[r2SCAN+rVV10] Rb7NbBi2Sb2 (P2_1, #4): incompressibility = 14 GPa
[GGA-PBEsol] BaVO3 (P6_3/mmc, #194): incompressibility = 131 GPa
[r²SCAN] Rb2SrBeI4Br2 (Cmc2_1, #36): incompressibility = 11 GPa
[r²SCAN] Hf3TiNi2Pd2Ge4 (Cmm2, #35): incompressibility = 152 GPa
[r2SCAN+rVV10] In4Bi3Sb (Fm-3m, #225): incompressibility = 24 GPa
[r²SCAN] LiBe2NbO4 (P63/mmc): incompressibility = 183 GPa
[r2SCAN+U] Cu5V2O8 (P-1, #2): incompressibility = 54 GPa
[r²SCAN] Mg2CdGa2Sb2Se3 (Imm2, #44): incompressibility = 50 GPa